YCuMo2O8 [P-1, #2] / DFT-PBEsol (remark: doubtful: the cell's symmetry or starting geometry may have kept it from a lower structure) / computed band gap: 0.76 eV
ilmenite-type MgGeO3 [R-3, #148], substitutional ruthenium on the magnesium site (RuMg), 1 in 8 / DFT-PBEsol / computed gap between filled and empty levels: 0.820 eV
LiLa2AuO2Te2 [P-4m2], N substituting for O (site 2 of 2), 1 in 8 / DFT-PBEsol / substitution energy: 4.26 eV
ThNAt [P4/nmm, #129], neutral hydrogen interstitial (H_i), 24-atom cell / rVV10 / net spin moment of the cell: 1 μB
orthorhombic Pt3Si(100) surface, 13.8 Å film / DFT-PBEsol / work function: 5.01 eV
Y6Zn5Sn [C2/m, #12], substitutional nickel on the zinc site (NiZn) (site 2 of 3), 1 in 10 / r²SCAN-L / density of states within about 0.4 eV of the Fermi level: 0.712 states/eV per atom
Ni5Si(10-10) surface [P-62m, #189], 3.7 Å film / DFT-HSE06 / density of states within about 0.2 eV of the Fermi level: 0.164 states/eV per atom / spin polarisation near the Fermi level: -3.54 % / largest spin moment on one atom: 0.942 μB
Ta2W3Mo2 [R-3m, #166] / DFT-PBEsol (remark: without LO-TO splitting) / highest zone-center phonon frequency: 247 cm⁻¹